D019 WIr3 in P6_3/mmc, (0001)-oriented surface, d_slab = 8.8 Å / optB88-vdW / density of states within about 0.2 eV of the Fermi level: 0.785 states/eV per atom
IrPd2Sn4 in R-3m / GGA-PBEsol / density of states within about 0.2 eV of the Fermi level: 0.337 states/eV per atom / shear modulus (Hill average): 38.40 GPa / Young's modulus (Hill average): 103.9 GPa / elastic constant C11: 158.6 GPa / elastic constant C12: 110.0 GPa / elastic constant C13: 81.82 GPa
Fe5PtPdNi3 in P4mm, (110) surface, 5.5 Å film / HSE / density of states within about 0.2 eV of the Fermi level: 0.270 states/eV per atom / largest spin moment on one atom: 3.538 μB
HfZrAsP in P-6m2, (11-20)-oriented surface, d_slab = 9.2 Å / MS1 / density of states within about 0.2 eV of the Fermi level: 0.425 states/eV per atom
La2AlSi, (110)-oriented film, ≈10-Å-thick layer, indices in the ordered crystal's lattice basis / r²SCAN / density of states within about 0.2 eV of the Fermi level: 0.618 states/eV per atom
NbSiSe in P4/nmm, sheet, 1 layer / HISS+SOC / density of states within about 0.2 eV of the Fermi level: 0.273 states/eV per atom
LaAu2Ag2 in I4/mmm / r2SCAN+SOC / density of states within about 0.2 eV of the Fermi level: 0.402 states/eV per atom
Y3Ag2In in P4/mmm / TM / density of states within about 0.2 eV of the Fermi level: 0.739 states/eV per atom
VAgAl2 in P4/mmm, (110)-oriented surface, d_slab = 9.7 Å / r2SCAN+D3(BJ)-ATM / density of states within about 0.2 eV of the Fermi level: 0.351 states/eV per atom
Ir3Ni, (100)-oriented film, with a thickness of about 8 Å / HSE / density of states within about 0.2 eV of the Fermi level: 1.121 states/eV per atom
Ni in R-3m, (0001) surface, 12.0 Å film / GGA-PBEsol / density of states within about 0.2 eV of the Fermi level: 1.829 states/eV per atom / spin polarisation near the Fermi level: -81.57 % / largest spin moment on one atom: 0.705 μB
Ti2TaMo3 in P3m1, (11-20)-oriented surface, d_slab = 6.8 Å / r²SCAN / density of states within about 0.2 eV of the Fermi level: 1.049 states/eV per atom
HfTiV2O8, (100) film, about 10 Å thick (on the ordered crystal's own axes), with S for the outermost O / GGA-PBEsol / density of states within about 0.2 eV of the Fermi level: 0.397 states/eV per atom / spin polarisation near the Fermi level: 88.91 % / largest spin moment on one atom: 1.080 μB
TiMoC2 in R-3m, (10-10) surface, 4.4 Å film / BEEF-vdW / density of states within about 0.2 eV of the Fermi level: 0.541 states/eV per atom
Be2Re in P6_3/mmc, (10-10)-oriented surface, d_slab = 11.3 Å / HSE / density of states within about 0.2 eV of the Fermi level: 0.316 states/eV per atom
MgZn2Al2 in I4/mmm, (100)-oriented surface, d_slab = 5.8 Å / HSEsol (remark: doubtful) / density of states within about 0.2 eV of the Fermi level: 0.389 states/eV per atom
SrCaPtAu, (110) film, about 8 Å thick, with Ag for the outermost Au / HSE / density of states within about 0.2 eV of the Fermi level: 0.273 states/eV per atom
ScNbSi in I4/mmm, (100)-oriented surface, d_slab = 5.7 Å / r²SCAN / density of states within about 0.2 eV of the Fermi level: 0.816 states/eV per atom
TiTaIn2 in P4/mmm, (110)-oriented surface, d_slab = 8.3 Å / r²SCAN / density of states within about 0.2 eV of the Fermi level: 0.784 states/eV per atom
LaAuGaAl2 in Imm2, (100)-oriented surface, d_slab = 8.6 Å / GGA-PBEsol / density of states within about 0.2 eV of the Fermi level: 0.611 states/eV per atom
Zr3VS8 in R-3m, ultrathin sheet, 2 ML / rVV10 / density of states within about 0.2 eV of the Fermi level: 0.381 states/eV per atom / spin polarisation near the Fermi level: 99.18 % / largest spin moment on one atom: 1.009 μB
L12 TiAl3 in Pm-3m / GGA-PBEsol / density of states within about 0.2 eV of the Fermi level: 0.599 states/eV per atom / mean Fermi velocity: 5.058 10⁵ m/s
RuCo6 in R-3, (10-11)-oriented surface, d_slab = 4.1 Å / GGA-PBEsol / density of states within about 0.2 eV of the Fermi level: 1.444 states/eV per atom / spin polarisation near the Fermi level: -41.56 % / largest spin moment on one atom: 1.945 μB
Y3AsS2 in Immm / rev-vdW-DF2 / density of states within about 0.2 eV of the Fermi level: 0.386 states/eV per atom